Calculated properties

Ba$_2$Bi$_2$O$_5$ (P2$_1$/c, No. 14) by a symmetry test for polarity (on r²SCAN's structure) -> intrinsic ferroelectric switching field E$_{sw}$ 0 MV/cm